First-principles data

- an O vacancy near the interface of SiO2 on Si(001) (model 3), 5.7 Å into the amorphous SiO2 from interface 1, total charge 0, reaction: Si-Si + NH3 → Si-NH2 + H-Si: RPBE (remark: one path at one site in one model; an end point may not be fully relaxed; may include a change elsewhere in the stack; the path dips below its start; not checked against measurements) ΔE_rxn -0.38 eV
- three-coordinated Ge defect (2 × Ge, 1 × O neighbors) near the interface of Ge(001) with Al2O3, 0.3 Å into the Ge from interface 2, the lower (001) face of Ge against Al2O3, total charge 0, reaction: Ge-H + HF → Ge-F + H2: HSE06 (remark: one path at one site in one model; the reactants have a lower arrangement; the products have a lower arrangement; not checked against measurements) ΔE_rxn 0.74 eV
- oxygen vacancy (V_O) in the vicinity of the Si4O5N2/Si(001) interface, 0.8 Å into the amorphous Si4O5N2 from interface 1, total charge 0, reaction: among the atoms of Si-Si + HF, a step that breaks F-H and forms Si-F and Si-H: HISS (remark: one path at one site in one model; an end point may not be fully relaxed; may include a change elsewhere in the stack; the products have a lower arrangement; not checked against measurements) ΔE_rxn -3.33 eV
- near-interface Ge dangling bond with three Ge back-bonds at HfO2/Ge(001), 0.6 Å into the Ge from interface 1, the upper (001) face of Ge against HfO2, total charge 0, reaction: Ge• + HCl → Ge-Cl + H: HISS (remark: one path at one site in one model; the released atom ends up bonded, not free; an end point may not be fully relaxed; the path dips below its start; not checked against measurements) ΔE_rxn 0.13 eV
- an N dangling bond (backed by two Si) near the interface of Si3N4 on the polar faces of Al0.25Ga0.75N, 2.7 Å into the amorphous Si3N4 from interface 1, the metal face, (0001), of Al0.25Ga0.75N against Si3N4, total charge +1, reaction: among the atoms of N-H + H on an anion, a step that breaks Al-H, N-H and N-H and forms H-H and N-H: HSE06 (remark: one path at one site in one model; not checked against measurements) ΔE_rxn 0.12 eV
- threefold-coordinated Si atom bonded to two Ge and one Si close to the interface between a HfO2/SiO2 bilayer and Si0.75Ge0.25(001) epitaxially strained to Si, 0.6 Å into the Si0.75Ge0.25 from interface 4, the lower (001) face of Si0.75Ge0.25 against SiO2, total charge 0, reaction: Si-F → bare Si + F in a nearby bond: r²SCAN (remark: one path at one site in one model; not checked against measurements) ΔE_rxn 1.73 eV